First-principles data

According to r²SCAN, a Ga atom (neighbours O at 1.76, 1.77 and 1.80 Å; nearest metal Ga at 3.07 Å; 2.54 Å from the defect) at an O vacancy (charge +2; the missing O was bonded to 1 In, 1 Ga and 1 Zn; nearest metals Zn at 1.9 Å, In at 2.2 Å, Ga at 2.5 Å, Ga at 3.2 Å and Ga at 3.3 Å) in InGaZnO4 (amorphous, low density, 4.75 g/cm³) (remark: not checked against measurements; a learned potential made the glass; without the cell's charged background, about 0.2 eV higher per unit of positive charge; with the core hole its sign may differ) has an initial-state Ga 1s binding-energy shift (relative to its element's mean in the defect-free film) of 0.93 eV and an initial-state Ga 1s binding-energy shift (relative to the same atom without the defect) of 1.49 eV.